DFT results

With r2SCAN meta-GGA, we obtain for tetragonal NV₈ (space group P4₂/mnm) a bulk modulus B0 of 215 GPa.
With r2SCAN meta-GGA, we obtain for NiAs-type CrSb (space group P63/mmc) a bulk modulus B0 of 77 GPa.
Calculations on tetragonal AgAlGeSe₄ (space group I4̄) with r2SCAN meta-GGA yield a bulk modulus B0 of 36 GPa.
With r2SCAN meta-GGA, we obtain for monoclinic SbSc₆Se₅ (space group C2/m) a bulk modulus B0 of 83 GPa.
With r2SCAN meta-GGA, we obtain for cubic ReW₃ (space group Fm3̄m) a bulk modulus B0 of 338 GPa.
With r2SCAN meta-GGA, we obtain for tetragonal BV₂ (space group I4/mcm) a bulk modulus B0 of 255 GPa.
Calculations on monoclinic AlCa₃N₃ (space group P2₁/c) with r2SCAN meta-GGA yield a bulk modulus B0 of 103 GPa.
With r2SCAN meta-GGA, we obtain for tetragonal NiZn₃ (space group I4/mmm) a bulk modulus B0 of 134 GPa.
With r²SCAN+rVV10, we obtain for tetragonal Al₂MgSe₄ (space group I4̄) a bulk modulus B0 of 40 GPa.
Calculations on cubic Ni₆Pr₁₂Tl (space group Im3̄) with r2SCAN meta-GGA yield a bulk modulus B0 of 48 GPa.
With r²SCAN+rVV10, we obtain for cubic AgLi₂Sb (space group F4̄3m) a bulk modulus B0 of 53 GPa.
With r²SCAN+rVV10, we obtain for rhombohedral Sn₂Te₃ (space group R3̄m) a bulk modulus B0 of 34 GPa.